Computed values

SG4 predicts that PtNb4 in C2/m has a formation energy from the elements of -0.24 eV atom⁻¹.